DFT results

At the rev-vdW-DF2//r2SCAN+rVV10 level, the reaction Mo(PhEt)(PhEt·H)* + H2 → MoH(PhEt)* + PhEt·H2 on methylated amorphous SiO2 (a model of SiOCH), with 2.8 Si-CH3 and 1.4 OH per nm², carrying the product of O-H* + Mo(PhEt)2 → O-Mo(PhEt)(PhEt·H)* (1.45 nm² cell) (remark: not checked against measurements; one patch of a glass that a learned potential made; the precursor's own reaction is doubtful; the slab may have a lower form) shows a ΔE, separated reactants → adsorbed products of 0.61 eV, a ΔE_r for non-interacting reactants going to non-interacting products of 1.10 eV and a by-product desorption energy of 0.49 eV.
According to optB88-vdW//r2SCAN+rVV10, the reaction C2H5S* → C2H5* + S* at a full inhibitor layer of diethyl disulfide (bound by Et2S2 → 2 C2H5S*; 2.5 per nm²) on bare Ru(0001) surface (1.57 nm² cell) (remark: r2SCAN+rVV10 missed its lab check on layers' densities and losses; the products may lie far above their lowest places) has an energy of reaction to the adsorbed products of 0.00 eV.
According to rev-vdW-DF2//r2SCAN+rVV10, the reaction Co(CO)3(NO) → Co(CO)3* + NO* on bare Co(0001) (0.84 nm² cell) (remark: not checked against measurements) has a ΔE, separated reactants → adsorbed products, annealed surface of -2.47 eV.
According to rev-vdW-DF2//r2SCAN+rVV10, the reaction O-H* + SiH3Cl → O-SiH3* + HCl on OH-terminated amorphous HfO2 (6.7 OH nm⁻²) (1.19 nm² cell) (remark: not checked against measurements; one patch of a glass that a learned potential made; other bonds change too) has a ΔE, separated reactants → adsorbed products of -0.40 eV, a ΔE_r for non-interacting reactants going to non-interacting products of -0.08 eV and a by-product desorption energy of 0.33 eV.
According to r2SCAN+rVV10, the reaction C5H9O2* + H2 → tBuCOOH + H* at a full inhibitor layer of pivalic acid (bound by tBuCOOH → C5H9O2* + ½ H2; 3.9 per nm²) on pristine TiN(100) (1.78 nm² cell) (remark: this method missed its lab check on layers' densities and losses; the reference surface relaxed to a lower form) has a ΔE, separated reactants → adsorbed products of 1.62 eV, a ΔE_r for non-interacting reactants going to non-interacting products of 2.22 eV and a by-product desorption energy of 0.61 eV.
According to rev-vdW-DF2//r2SCAN+rVV10, the reaction Mo(CO)6 → Mo(CO)5* + CO* at a full inhibitor layer of aniline (bound by aniline → C6H6N* + ½ H2; 2.7 per nm²) on bare W(110) (1.48 nm² cell) (remark: not checked against measurements) has a ΔE, separated reactants → adsorbed products of -1.67 eV.
According to rev-vdW-DF2//r2SCAN+rVV10, the reaction [C4H9S]* + Si(NCO)4 → NCO* + [C4H9S]Si(NCO)3 at a full inhibitor layer of butanethiol (bound by BuSH → C4H9S* + ½ H2; 5.9 per nm²) on bare Mo(110) surface (1.54 nm² cell) (remark: not checked against measurements) has a ΔE, separated reactants → adsorbed products of 1.21 eV and a ΔE_r for non-interacting reactants going to non-interacting products of 2.00 eV.
According to r2SCAN+rVV10, the reaction [C6H5N]H* + Hf(NMe2)4 → [C6H5N]Hf(NMe2)3* + HNMe2 (Hf(NMe2)4 = tetrakis(dimethylamido)hafnium) at a full inhibitor layer of aniline (bound by aniline → C6H6N* + H*; 3.6 per nm²), less one molecule per cell, on bare Si-Co-Si-terminated CoSi2(111) surface (1.10 nm² cell) (remark: not checked against measurements) has a ΔE_r for non-interacting reactants going to non-interacting products of 0.03 eV.
According to rev-vdW-DF2//r2SCAN+rVV10, the reaction HfCl4 → HfCl3* + Cl* at a full inhibitor layer of pyridine (bound by pyridine → pyridine*; 1.9 per nm²) on Ru(0001) surface covered by disordered RuO2 with 3.8 OH/nm² (Ru native-oxide model) (1.57 nm² cell) (remark: not checked against measurements; its electronic state is in doubt; one patch of a glass that a learned potential made; the reference layer relaxed to a lower form) has a ΔE, separated reactants → adsorbed products of -2.53 eV.
According to optB88-vdW//r2SCAN+rVV10, the reaction Mo(PhEt)2 → Mo(PhEt)* + PhEt (Mo(PhEt)2 = bis(ethylbenzene)molybdenum) on amorphous InGaZnO4 with 6.9 OH per nm² (1.16 nm² cell) (remark: not checked against measurements; one patch of a glass that a learned potential made; the slab has a lower form) has a ΔE, separated reactants → adsorbed products of -1.15 eV, a ΔE_r for non-interacting reactants going to non-interacting products of -0.44 eV, a reaction energy from the separated reactants to the separated products, with the surface annealed of -0.59 eV and a by-product desorption energy of 0.71 eV.
At the r2SCAN+rVV10 level, the reaction O-H* + Ru(EtCp)(dmpd) → O-Ru(dmpd)* + EtCpH (Ru(EtCp)(dmpd) = (2,4-dimethylpentadienyl)(ethylcyclopentadienyl)ruthenium) on amorphous MoO3 with 4.1 OH per nm² (a model of molybdenum's native oxide) (1.46 nm² cell) (remark: not checked against measurements; one patch of a glass that a learned potential made) shows a ΔE, separated reactants → adsorbed products of -0.86 eV, a ΔE_r for non-interacting reactants going to non-interacting products of 0.18 eV and a by-product desorption energy of 1.04 eV.
At the r2SCAN+rVV10 level, the reaction O-H* + Ru(tmm)(CO)3 → O-Ru(CO)3(tmm·H)* (Ru(tmm)(CO)3 = tricarbonyl(trimethylenemethane)ruthenium) on OH/H-terminated Si(100)-(2×1) (one of each per dimer, all OH on the same side of the dimer row) (1.18 nm² cell) (remark: not checked against measurements) shows a ΔE, separated reactants → adsorbed products of -0.59 eV.
According to rev-vdW-DF2//r2SCAN+rVV10, the reaction C2H5O* + H2 → EtOH + H* at a full inhibitor layer of ethanol (bound by EtOH + OH* → C2H5O* + H2O; 4.7 per nm²) on OH-terminated amorphous Ta2O5 (4.7 OH nm⁻²) (1.27 nm² cell) (remark: r2SCAN+rVV10 missed its lab check on layers' densities and losses; one patch of a glass that a learned potential made; the slab has a lower form) has a ΔE, separated reactants → adsorbed products of 1.13 eV, a ΔE_r for non-interacting reactants going to non-interacting products of 1.79 eV and a by-product desorption energy of 0.66 eV.
At the optB88-vdW//r2SCAN+rVV10 level, the reaction Ru(tmm)(CO)3 → Ru(tmm)(CO)2* + CO* (Ru(tmm)(CO)3 = tricarbonyl(trimethylenemethane)ruthenium) at a full inhibitor layer of p-toluidine (bound by toluidine → C7H8N* + ½ H2; 4.0 per nm²), less one molecule per cell, on bare Cu(111) (1.48 nm² cell) (remark: not checked against measurements; the inhibitors move aside, over an unknown barrier) shows a ΔE, separated reactants → adsorbed products of -0.63 eV.
At the HSE06-D3(BJ)//r2SCAN+rVV10 with a ωB97M-V cluster correction level, the reaction O-H* + MoCl5 → O-MoCl4* + HCl on Si0.5Ge0.5(100) surface with each dimer's Si bearing OH and its Ge bearing H, on alternate sides of the dimer row (1.22 nm² cell) (remark: not checked against measurements; one random arrangement of the alloy) shows a ΔE, separated reactants → adsorbed products of -1.48 eV, a ΔE_r for non-interacting reactants going to non-interacting products of -1.18 eV and a by-product desorption energy of 0.30 eV.
According to optB88-vdW//r2SCAN+rVV10, the reaction RuCpEt(CO)2 → Ru(C5H5)(CO)2* + Et* (RuCpEt(CO)2 = dicarbonyl(cyclopentadienyl)(ethyl)ruthenium) on Co native oxide surface model: wurtzite CoO(0001), 5.7 OH/nm², all bridging (1.40 nm² cell) (remark: not checked against measurements; this method nearly closes the oxide's gap) has a ΔE, separated reactants → adsorbed products of -0.12 eV.
According to rev-vdW-DF2//r2SCAN+rVV10, the reaction Ru(tmm)(CO)3 → RuC7H6O3* (in which the surface's O-H bond parts; Ru(tmm)(CO)3 = tricarbonyl(trimethylenemethane)ruthenium) at a full inhibitor layer of butanethiol (bound by BuSH + OH* → C4H9S* + H2O; 5.8 per nm²), less one molecule per cell, on (0001)-oriented hexagonal La2O3 with a hydroxyl-terminated surface carrying 10.0 OH sites per nm² (1.20 nm² cell) (remark: not checked against measurements; other bonds change too; the slab has a lower form; the surface has many forms, and lower ones may exist) has a ΔE, separated reactants → adsorbed products of 1.70 eV.
According to rev-vdW-DF2//r2SCAN+rVV10, the reaction MoCl5 → MoCl4* + Cl* at a full inhibitor layer of phenylphosphonic acid (bound by PhPO3H2 + OH* → PC6H6O3* + H2O; 3.6 per nm²) on amorphous Al2O3 with 7.2 OH per nm² (1.11 nm² cell) (remark: not checked against measurements; one patch of a glass that a learned potential made; the slab has a lower form) has a ΔE, separated reactants → adsorbed products of 1.09 eV.